Task: estimate the r2SCAN result for MgHgZn2Te4 (#38) (+2% biaxial strain in the (010) plane).
Answer: strain energy per atom 6.224 meV atom⁻¹ and average in-plane normal stress (+ tensile, − compressive) 1.599 GPa

Task: estimate the PET-OMat-S (machine-learned potential) result for B7As3Sb4 (#146) (-1.2% biaxial strain in the (0001) plane).
Answer: strain energy per atom 4.175 meV atom⁻¹ and average in-plane normal stress (+ tensile, − compressive) -3.481 GPa

Task: estimate the MACE-MPA-0 (machine-learned potential) result for Fe14CoNi (#139) (+2% biaxial strain in the (001) plane).
Answer: strain energy per atom 7.522 meV atom⁻¹ and average in-plane normal stress (+ tensile, − compressive) 5.059 GPa

Task: estimate the WC result for Ba2CdSe2F2 (#115) (+1.2% shear strain between [100] and [001]).
Answer: strain energy per atom 0.339 meV atom⁻¹ and τ_shear 0.377 GPa

Q: What does MACE-MPA-0 (machine-learned potential) give for Mg2PN3 (#36) (+1.5% uniaxial strain along [001])?
A: The strain energy per atom is 1.352 meV atom⁻¹ and the σ (uniaxial, tension positive) is 2.663 GPa.

Task: estimate the r²SCAN+rVV10 result for TiSn3S7Te (#156) (+1.2% uniaxial strain along [11-20]).
Answer: strain energy per atom 0.897 meV atom⁻¹ and σ (uniaxial, tension positive) 1.178 GPa

Q: What does SOGGA give for Pb4SnS5 (R-3m) (+2.25% shear strain between [11-20] and [1-100])?
A: The strain energy per atom is 1.416 meV atom⁻¹ and the τ_shear is 0.809 GPa.

Q: What does r2SCAN give for TlCuO2 (#194) (+3% biaxial strain in the (0001) plane) (remark: doubtful)?
A: The strain energy per atom is 10.12 meV atom⁻¹.

Task: estimate the PET-OMat-S (machine-learned potential) result for EuCuSF (#129) (+2% uniaxial strain along [001], other dimensions held).
Answer: strain energy per atom 1.874 meV atom⁻¹ and σ (uniaxial, tension positive) 1.813 GPa

Task: estimate the SevenNet-l3i5 (machine-learned potential) result for CsKUBr6 (#216) (+1% biaxial strain in the (111) plane).
Answer: strain energy per atom 0.388 meV atom⁻¹ and average in-plane normal stress (+ tensile, − compressive) 0.163 GPa

Q: What does r²SCAN+rVV10+SOC give for Fr3RbCu4 (#47) (+1% biaxial strain in the (001) plane)?
A: The strain energy per atom is 0.542 meV atom⁻¹ and the average in-plane normal stress (+ tensile, − compressive) is 0.232 GPa.

Task: estimate the PET-MAD-S 1.6 (machine-learned potential) result for Ga2AlN2P (Imm2) (+1% biaxial strain in the (010) plane, other dimensions held).
Answer: strain energy per atom 2.770 meV atom⁻¹ and average in-plane normal stress (+ tensile, − compressive) 3.180 GPa

Task: estimate the MEAM (force field) result for Fe7Cr6 (R-3m) (+2% biaxial strain in the (0001) plane).
Answer: strain energy per atom 9.030 meV atom⁻¹ and average in-plane normal stress (+ tensile, − compressive) 5.742 GPa

Q: What does PBEsol give for MgPb3Sn2Se6 (#156) (+2% uniaxial strain along [11-20], other dimensions held)?
A: The strain energy per atom is 2.835 meV atom⁻¹ and the σ (uniaxial, tension positive) is 1.718 GPa.

Q: What does rev-vdW-DF2 give for NbSn2S2Se4 (#156) (+2.4% biaxial strain in the (0001) plane) (remark: doubtful)?
A: The strain energy per atom is 10.72 meV atom⁻¹.

Q: What does MACE-MPA-0 (machine-learned potential) give for Ir3B2 (#74) (-1% uniaxial strain along [001])?
A: The strain energy per atom is 1.256 meV atom⁻¹ and the σ (uniaxial, tension positive) is -3.336 GPa.